Computed values

r2SCAN gives Pb3 Se2 Sn1 Te2 (Fmm2, no. 42) a cell volume per atom of 32.5 Å³/atom.
HSE06 gives Al2 In3 P1 Sb4 (R3m, no. 160) a theoretical maximum bandgap in the neighbourhood of the Fermi energy of 0.293 eV and a theoretical highest occupied to lowest unoccupied eigenvalue gap of 0.293 eV.
LDA predicts that the neutral H_i defect in Ca2 Ga4 In1 Zn3 (P-4m2, no. 115) (30 atoms/cell) has an electronic density of states near the Fermi level (within about 0.4 eV) of 0.282 states/eV per atom.
MACE-MPA-0 (machine-learned potential) predicts that As1 Co4 Mg2 P3 (Amm2, no. 38) has a G_Hill of 36.79 GPa, an isotropic Young's modulus in the Voigt–Reuss–Hill (VRH) scheme of 100.8 GPa, a maximum zone-centre phonon frequency ω_max of the modelled cell of 426.0 cm⁻¹, an energy relative to the composition-weighted average of MgCo2P2 and MgCo2As2 in their I4/mmm forms of 9.506 meV atom⁻¹, a νH of 0.369 and an isotropic aggregate VP of 5.615 km/s.
r2SCAN gives Hf1 Mo1 Pd1 Ti1 (P4mm, no. 99) a cell volume per atom of 16.9 Å³/atom.
PBEsol predicts that the (010) surface of Sr2Cu (C2/m) (4.3 Å film) (remark: doubtful) has an electronic density of states near the Fermi level (within about 0.2 eV) of 0.771 states/eV per atom.
SOGGA gives the (111) surface of WIr3 (Pm-3m) (4.5 Å film) a work function Φ of 5.29 eV.
v2-sregTM gives C4 N1 Sc8 (R-3m, no. 166) (remark: doubtful: the average over energy may be far from the value at the Fermi level itself, and can even change the other way) an electronic density of states near the Fermi level (within about 0.4 eV) of 0.558 states/eV per atom.
r2SCAN predicts that Mg2IrZn2 (C2/c) has a formation energy of -0.29 eV atom⁻¹.
SevenNet-0 (machine-learned potential) predicts that Lu1 O8 Sc1 V3 (Cm, no. 8) (remark: doubtful: the cell and its end members may not have kept one structure) has an energy relative to the composition-weighted average of Sc2V3O8 and Lu2V3O8 in their C2/m forms of 1.968 meV atom⁻¹.
HSE06 gives the O_N defect in Au1 Ba8 N2 (P-1, no. 2) (sublattice concentration 1/6) a substitution energy of -3.80 eV.
r2SCAN gives Ag1 F3 (Pnma, no. 62) (remark: doubtful: it includes the strain energy of another functional's geometry) a formation energy of -1.17 eV atom⁻¹.
HISS gives the (010) surface of Ru1 Sc1 Ta2 (Immm, no. 71) (slab thickness = 9.0 Å) an electronic density of states near the Fermi level (within about 0.2 eV) of 0.664 states/eV per atom.
OFR2 predicts that the Sb_Sn defect (next to 4 Hf, 4 Nb and 1 Zr) in Hf1 Nb2 Sn2 Zr1 (I4mm, no. 107) (sublattice concentration 1/10) has an electronic density of states near the Fermi level (within about 0.4 eV) of 0.548 states/eV per atom.
optB86b-vdW gives the neutral Ru_Al defect in Al1 Mg1 Nb1 Ru1 (F-43m, no. 216) (32 atoms/cell) (remark: doubtful: the moment doesn't fit the electron count, so bands are partly filled on this k-mesh) a net μ_spin per cell of 4.096 μB and a maximum local spin moment of 1.552 μB.
rev-vdW-DF2 gives Al1 F5 Tl2 (I4mm, no. 107) an a of 6.217 Å, a density ρ of 5.636 g/cm3, a mean nearest-neighbour distance of 2.019 Å and an average distance from Tl to its 4 nearest neighbors of 2.757 Å.